Calculated properties

At the HSE06+D3 level, LaNiO$_2$ in P4/mmm shows an elastic constant C$_{33}$ of 281 GPa, an elastic constant C$_{44}$ of 49.5 GPa and an elastic constant C$_{66}$ of 96.6 GPa.
At the HSE level, Pb$_4$(BO$_3$)$_2$(SO$_4$) in P2$_1$/c shows a calculated smallest direct gap of 4.34 eV. When it is measured, the band gap is 4.03 eV (monoclinic).
At the LAK level, Cu2MnAl Heusler alloy in Fm-3m shows a unit cell dimension a of 6.002 Å. In experiments on it, a = 5.947 Å (Heusler (Cu2MnAl type), polycrystal, melt-spun ribbon, X-ray diffraction).
According to MS2, YMnO$_3$ in P6$_3$cm has a unit cell dimension a of 6.101 Å and a cell parameter along the c axis of 11.447 Å. Experimentally, YMnO3 (P63cm) has a = 6.141, c = 11.4 Å (hexagonal).